We ran r2SCAN+rVV10 on the reaction O-H* + Ru(tmm)(CO)3 → O-Ru(CO)3(tmm·H)* (Ru(tmm)(CO)3 = tricarbonyl(trimethylenemethane)ruthenium) at a full inhibitor layer of 3-hexyne (bound by hexyne + H* → C6H11*; 2.7 per nm²), less one molecule per cell, on amorphous MoO3 with 4.1 OH per nm² (a model of molybdenum's native oxide) (1.46 nm² cell) (remark: not checked against measurements; a surface atom is drawn up, over an unknown barrier; one patch of a glass that a learned potential made) and found that its reaction energy (from the separated reactants to the adsorbed products) is -0.35 eV.